Simulation summary

crystal, space group, system, theory, net spin magnetization integrated over the cell [Bohr magnetons], largest on-site spin moment [Bohr magnetons]
monoclinic Al3LaO6, No. 15, "strontium on the lanthanum site, 1 out of 4", vdW-DF-cx, 1, 0.394